Computed values

We ran DFT (PBEsol) on Ca₂HfZrSbP₃ in Pm, #6 (under biaxial strain of -0.5% in the (001) plane) and found that its average DOS within approximately ±0.2 eV of the Fermi level is 0.201 states/eV per atom, its strain energy Es is 0.454 meV atom⁻¹ and its average of the two in-plane principal stresses (tension taken as positive) is -0.634 GPa.
We ran DFT (PBEsol) on Be2Zn2Te3S in Pm and found that its ΔHf is -0.46 eV/atom.
We ran G0W0+BSE on SrClI in P4/nmm and found that its refractive index at λ = 589 nm from the Bethe–Salpeter equation is 2.018.
We ran vdW-DF-C09 on AlBN2 in R3m (at 20 GPa) and found that its calculated electronic band gap is 2.84 eV.
When Ga2AlPAs2 in Cm is calculated with r2SCAN meta-GGA (remark: doubtful), the me* is 0.23 mₑ.
We ran MACE-MPA-0 (machine-learned potential) on LaHTeS in Pm, #6 and found that its bulk modulus K is 25 GPa.
We ran r2SCAN meta-GGA on wurtzite beryllium oxide in P6₃mc, #186 (+1% strain applied along the [1-100] axis) and found that its softest optical mode frequency at q = 0 (negative if unstable) is 339.4 cm-1, its mean clamped-ion dielectric constant is 2.949 and its long-wavelength index of refraction (isotropic average) is 1.717. Measurements on unstrained BeO (hexagonal, P63mc) find a refractive index of 1.719 (293 K). Measurements on unstrained BeO (wurtzite, P63mc) find an electronic permittivity of 2.95.
We ran LDA (VWN) on EuCo2P2 in I4/mmm and found that its magnetic moment per atom is 1.57 μ_B/atom.